We ran RPBE on the (210) CoNiSi surface in Pnma, no. 62 (remark: on (210), nearest to Co and Si) and found that its barrier to splitting gaseous CO in RPBE is 0.65 eV, its barrier to splitting adsorbed CO in RPBE is 2.54 eV, its transition-state energy for splitting CO in RPBE is 0.65 eV and its energy of CO's fragments side by side in RPBE is -0.45 eV.